[N12] cubic lutetium(III) fluoride (LuF3) [Pm-3m, #221], neutral V_F, cell size N_atoms = 32 (remark: doubtful: the result may have an error that comes from the set-up or the analysis): highest spin magnetic moment among all atomic sites = 0.036 μ_B
[r2SCAN] orthorhombic dicadmium stannate, C_O (5-fold site), 1 out of 16 (remark: doubtful): highest spin magnetic moment among all atomic sites = 1.009 μ_B